1. isolated Hf atom on free-standing monolayer 1H-MoS2 containing a tilt grain boundary of misorientation angle 21.8° made of 5- and 7-membered rings with S-S homoelemental bonds, as adsorbed: r²SCAN+rVV10 net atomic charge of Hf from Bader analysis 1.78 e, m_Hirshfeld(Hf) 0.07 Bohr magnetons, M_tot 2 Bohr magnetons, shortest Hf-S distance 2.48 Å, shortest Hf-Mo distance 2.71 Å
2. amorphous Si3N4 with NH2 and NH surface densities of 4.3 and 4.3 nm⁻², respectively, Hf atom (in HfI3; bonded to 3 I, and to 3 N of the surface) of reacted HfI4 (split into HfI3 (on N) and I (on Si)), coverage 0.86 × 10¹⁴ cm⁻²: r²SCAN on r²SCAN+rVV10 geometries (remark: one small patch, and a learned potential made the glass; the surface is metastable, as it has a lower form; other products may be lower) Bader effective charge of hafnium in the ground state 2.23 e, net Bader charge of the core-ionized hafnium atom, core-hole charge included 2.04 e, extra electrons in the adsorbate's Bader volumes with the core hole relative to the ground state (overestimate of charge transfer) 0.46
3. HfO2(001) (monoclinic, clean surface), surface Hf atom (bonded to 6 O; 0.9 Å below the adsorbate-free surface's top heavy atom) beside reacted H2S (split into SH (on Hf) and H (on O)), coverage 0.95 × 10¹⁴ cm⁻²: r²SCAN on r²SCAN+rVV10 geometries (remark: the surface is metastable, as it has a lower form; other products may be lower) Bader effective charge of hafnium in the ground state 2.65 e, net Bader charge of the core-ionized hafnium atom, core-hole charge included 2.79 e
4. hydroxylated α-Al2O3(0001) termination with 15.3 μ-OH/nm², Hf atom (in C3H9HfO3; bonded to 3 O, and to 3 O of the surface) of the adsorbed product of the step O-H* + Hf(OMe)4 → O-Hf(OMe)3* + MeOH, coverage 0.73 × 10¹⁴ cm⁻²: r²SCAN on r²SCAN+rVV10 geometries (remark: the product may have lower forms) Bader effective charge of hafnium in the ground state 2.64 e, net Bader charge of the core-ionized hafnium atom, core-hole charge included 2.78 e, extra electrons in the adsorbate's Bader volumes with the core hole relative to the ground state (overestimate of charge transfer) 0.34
5. one Hf atom on free-standing monolayer 1H-TaS2 with one S vacancy in the upper face, where it lands from above: rev-vdW-DF2 net atomic charge of Hf from Bader analysis 1.10 e, m_Hirshfeld(Hf) 0.00 Bohr magnetons, M_tot 0 Bohr magnetons, shortest Hf-S distance 2.41 Å, shortest Hf-Ta distance 2.81 Å
6. monoclinic HfO2(001) between Ti3AlC(001) electrodes, Hf atom (bonded to 7 O at 2.02 to 2.33 Å; 5.2 Å into the monoclinic HfO2(001) from the electrode's outer plane) in a stack: DFT (r2SCAN) (remark: one small model of the interface; the stack's own moments are left out) Bader atomic charge Q_B(Hf) in the electronic ground state 2.72 e
7. Hf-for-Ti substitution in amorphous Ti42C17N41, arithmetic mean over sites: DFT (r2SCAN) (remark: a learned potential made the glass) net atomic charge of Hf from Bader analysis 2.16 e, volume of the Bader basin of Hf 11.0 Å3, on-site magnetic moment of Hf 0.0 Bohr magnetons, d_min(Hf–X), X = any neighbouring atom 2.06 Å
8. orthorhombic Hf0.5Zr0.5O2 between W(001) electrodes, Hf atom (bonded to 4 O at 2.08 to 2.24 Å and 1 W at 2.80 Å; 2.5 Å into the orthorhombic Hf0.5Zr0.5O2 from the electrode's outer plane that the polarization points towards) in a stack: DFT (r2SCAN) (remark: one small model of the interface) Bader atomic charge Q_B(Hf) in the electronic ground state 2.02 e, increase in electron population on the core-hole atom from states within about 1 eV of the Fermi energy 0.69
9. one Hf atom on suspended single-layer 1T-PtSe2 with a closest-spaced pair of V_Se, one per face, as adsorbed: r²SCAN+rVV10 net atomic charge of Hf from Bader analysis 1.95 e, shortest Hf-Pt distance 2.43 Å, shortest Hf-Se distance 2.54 Å
10. gaseous tetrakis(ethylmethylamido)hafnium (Hf(NEtMe)4), Hf atom (bonded to 4 N), free molecule: r²SCAN on r²SCAN+rVV10 geometries Bader effective charge of hafnium in the ground state 2.32 e, net Bader charge of the core-ionized hafnium atom, core-hole charge included 2.30 e
11. clean Ge(100)-p(2×2) with buckled dimers, Hf atom (in C6H18HfN3; bonded to 3 N, and to 2 Ge of the surface) of the adsorbed product of the step Hf(NMe2)4 → Hf(NMe2)3* + NMe2*, coverage 0.78 × 10¹⁴ cm⁻²: r²SCAN on r²SCAN+rVV10 geometries (remark: the product may have lower forms; less sure, as electrons probably drifted into a level that the hole pulls down) net Bader charge of the core-ionized hafnium atom, core-hole charge included 1.93 e, extra electrons in the adsorbate's Bader volumes with the core hole relative to the ground state (overestimate of charge transfer) 0.65
12. Hf-for-Ta substitution in amorphous Ru50Ta50, arithmetic mean over sites: DFT (r2SCAN) (remark: a learned potential made the glass) net atomic charge of Hf from Bader analysis 1.44 e, volume of the Bader basin of Hf 13.2 Å3, on-site magnetic moment of Hf 0.0 Bohr magnetons, d_min(Hf–X), X = any neighbouring atom 2.68 Å
13. H-covered Ru(0001) (θ = 1 ML, fcc sites), Hf atom (in C11H24HfN3, which has no bond to the surface; bonded to 3 N and 5 C) of reacted HfCp(NMe2)3 (turned into C11H24HfN3 (with H from the slab, with no bond to the surface)), coverage 0.99 × 10¹⁴ cm⁻²: r²SCAN on r²SCAN+rVV10 geometries (remark: other products may be lower) Bader effective charge of hafnium in the ground state 2.25 e
14. amorphous HfO2 sandwiched between TaN(001) electrodes with 4.8 additional O atoms/nm², Hf atom (bonded to 6 O at 2.06 to 2.33 Å and 1 N at 2.23 Å; 2.4 Å into the amorphous HfO2 from the electrode's outer plane) in a stack: DFT (r2SCAN) (remark: one small model of the interface; the stack has a lower, rebuilt form) Bader atomic charge Q_B(Hf) in the electronic ground state 2.67 e, increase in electron population on the core-hole atom from states within about 1 eV of the Fermi energy 0.29
15. hafnium interstitial in amorphous WN, relaxed from the largest voids, site-averaged: DFT (r2SCAN) (remark: a learned potential made the glass) Bader charge of Hf at its equilibrium site 2.15 e, Bader atomic volume of Hf in the relaxed resting position 11.3 Å3, m_Hf at the local minimum 0.0 Bohr magnetons, shortest interatomic distance from Hf after relaxation 2.12 Å
16. 2×1-reconstructed Si(100) slab with both atoms of every dimer singly Cl-terminated, Hf atom (in HfI3; bonded to 3 I, and to Cl of the surface) of reacted HfI4 (split into ClHfI3 (with Cl from the slab, with no bond to the surface) and I (on Si)), coverage 0.85 × 10¹⁴ cm⁻²: r²SCAN on r²SCAN+rVV10 geometries (remark: other products may be lower) Bader effective charge of hafnium in the ground state 2.03 e, net Bader charge of the core-ionized hafnium atom, core-hole charge included 1.81 e, extra electrons in the adsorbate's Bader volumes with the core hole relative to the ground state (overestimate of charge transfer) 0.29
17. HZO (HfZrO4) in Pc, fluorine substituting for oxygen, +1 charge state, polar o-phase, Hf and Zr ordered on alternate (001) planes, O site with O–Hf = 2.04–2.13 Å (×2) and O–Zr = 2.17 Å (×1): DFT (r2SCAN) Bader charge of one Hf atom 2.1 Å from the defect center 2.67 e, Bader charge of one Hf atom 2.3 Å from the defect center 2.66 e, Bader charge of one Zr atom 2.3 Å from the defect center 2.67 e, Bader charge of one O atom 2.5 Å from the defect center -1.34 e, Bader charge of one O atom 2.6 Å from the defect center -1.32 e, average net Bader charge of 3 oxygen atoms at a distance of 2.7 Å from the defect centre -1.33 e
18. SiO2(101) (α-cristobalite, single SiOH: 4.9 nm⁻²), Hf atom (in C10H12HfLaO3; bonded to 3 O, and to 2 O of the surface) of the adsorbed product of the step Hf-O-H* + LaCp3 → Hf-O-La(C5H5)2* + CpH (earlier: HfCl4 binds at O-H and loses Cl as HCl, then H2O replaces the grafted group's Cl with OH, releasing HCl (three times)), coverage 0.61 × 10¹⁴ cm⁻²: r²SCAN on r²SCAN+rVV10 geometries (remark: the product may have lower forms) Bader effective charge of hafnium in the ground state 2.59 e
19. amorphous HfO2 sandwiched between TiN(001) electrodes with 5.2 additional O atoms/nm², Hf atom (bonded to 6 O at 1.98 to 2.21 Å; 2.1 Å from the defect's centre; 5.4 Å into the amorphous HfO2 from the electrode's outer plane) at an O vacancy (4.2 Å into the amorphous HfO2 from the electrode's outer plane) in a stack: DFT (r2SCAN) (remark: one small model of the interface; the stack has a lower, rebuilt form; includes a wider rearrangement of the stack) Bader atomic charge Q_B(Hf) in the electronic ground state 2.71 e, increase in electron population on the core-hole atom from states within about 1 eV of the Fermi energy 0.25
20. Hf-for-W substitution in amorphous W2N, arithmetic mean over sites: DFT (r2SCAN) (remark: a learned potential made the glass) net atomic charge of Hf from Bader analysis 1.40 e, volume of the Bader basin of Hf 12.9 Å3, on-site magnetic moment of Hf 0.0 Bohr magnetons, d_min(Hf–X), X = any neighbouring atom 2.39 Å
21. gold (Au) in Fm-3m, hafnium replacing gold at the intrinsic stacking fault on the (111) plane: r²SCAN (VASP) Bader charge on Hf at the site closest to the fault plane 2.0 e, minimum Hf–Au separation for the site nearest the fault plane 2.891 Å, off-site shift Δr(Hf) at the site closest to the fault 0.01 Å, Bader charge on Hf in the bulk-like region far from the fault 2.0 e, distance from Hf to its nearest Au neighbor in the bulk-like region far from the fault 2.890 Å, off-center displacement of Hf far from the fault 0.00 Å
22. bare hexagonal La2O3(0001) surface, Hf atom (in C6H18HfN3; bonded to 3 N, and to 2 O of the surface) of the adsorbed product of the step Hf(NMe2)4 → Hf(NMe2)3* + NMe2*, coverage 0.83 × 10¹⁴ cm⁻²: r²SCAN on r²SCAN+rVV10 geometries (remark: the product may have lower forms) Bader effective charge of hafnium in the ground state 2.42 e
23. one Hf atom on a free-standing pristine SnS2 monolayer with the octahedral 1T structure, as adsorbed: r²SCAN+rVV10 net atomic charge of Hf from Bader analysis 1.89 e, shortest Hf-S distance 2.37 Å, shortest Hf-Sn distance 2.77 Å
24. platinum (Pt) in Fm-3m, substitutional Hf solute on the Pt site at a coherent (111) twin boundary: DFT (r2SCAN) Bader charge on Hf at the site closest to the fault plane 2.00 e, d_NN(Hf), site closest to fault plane 2.781 Å, Bader charge on Hf in the bulk-like region far from the fault 2.00 e, shortest interatomic distance to Hf at a site far from the fault 2.774 Å, relaxation volume at a bulk-like site far from the fault plane 3.5 Å3
25. single Hf atom on freestanding monolayer 1H-WS2 with an O_S substitutional defect in the upper face, adatom arriving from the upper side, at its relaxed position: r²SCAN+rVV10 net atomic charge of Hf from Bader analysis 1.54 e, m_Hirshfeld(Hf) 0.00 Bohr magnetons, M_tot 0 Bohr magnetons, shortest Hf-O distance 1.90 Å, shortest Hf-S distance 2.52 Å, shortest Hf-W distance 2.70 Å
26. Co(0001) (clean surface), Hf atom (in Cl3Hf; bonded to 3 Cl, and to 2 Co of the surface) of the adsorbed product of the step HfCl4 → HfCl3* + Cl*, coverage 1.19 × 10¹⁴ cm⁻²: r²SCAN on r²SCAN+rVV10 geometries (remark: the product may have lower forms) Bader effective charge of hafnium in the ground state 2.00 e, net Bader charge of the core-ionized hafnium atom, core-hole charge included 1.68 e, Hf local magnetic moment (spin part, ground state) -0.30 Bohr magnetons, m_spin at the Hf site (core hole present) -0.41 Bohr magnetons, extra electrons in the adsorbate's Bader volumes with the core hole relative to the ground state (overestimate of charge transfer) 1.12
27. bare Rh(111), Hf atom (bonded to 3 N and 5 C) of intact adsorbed HfCp(NMe2)3, coverage 1.01 per nm²: r²SCAN on r²SCAN+rVV10 geometries Bader effective charge of hafnium in the ground state 2.18 e, net Bader charge of the core-ionized hafnium atom, core-hole charge included 1.94 e, extra electrons in the adsorbate's Bader volumes with the core hole relative to the ground state (overestimate of charge transfer) 0.98
28. O-covered Mo(110) (0.50 ML, threefold sites, 2×1), Hf atom (in C9H17HfN2; bonded to 2 N and 5 C, and to 2 O of the surface) of reacted HfCp(NMe2)3 (split into C9H17HfN2 (on Mo and O) and C2H6N (on Mo)), coverage 0.89 × 10¹⁴ cm⁻²: r²SCAN on r²SCAN+rVV10 geometries (remark: other products may be lower) Bader effective charge of hafnium in the ground state 2.32 e, net Bader charge of the core-ionized hafnium atom, core-hole charge included 2.19 e, extra electrons in the adsorbate's Bader volumes with the core hole relative to the ground state (overestimate of charge transfer) 0.79
29. hydroxylated rutile SnO2(110), with 4.7 terminal OH and 4.7 bridging OH per nm², Hf atom (in Cl3Hf; bonded to 3 Cl, and to 2 O of the surface) of the adsorbed product of the step O-H* + HfCl4 → O-HfCl3* + HCl, coverage 0.78 × 10¹⁴ cm⁻²: r²SCAN on r²SCAN+rVV10 geometries (remark: the product may have lower forms) Bader effective charge of hafnium in the ground state 2.46 e, net Bader charge of the core-ionized hafnium atom, core-hole charge included 2.52 e, extra electrons in the adsorbate's Bader volumes with the core hole relative to the ground state (overestimate of charge transfer) 0.40
30. a-InGaZnO4 (6.9 OH/nm²), Hf atom (bonded to 4 N, and to O of the surface) of intact adsorbed Hf(NMe2)4, coverage 0.86 × 10¹⁴ cm⁻²: r²SCAN on r²SCAN+rVV10 geometries (remark: one small patch, and a learned potential made the glass; the surface is metastable, as it has a lower form) Bader effective charge of hafnium in the ground state 2.41 e, net Bader charge of the core-ionized hafnium atom, core-hole charge included 2.40 e, extra electrons in the adsorbate's Bader volumes with the core hole relative to the ground state (overestimate of charge transfer) 0.19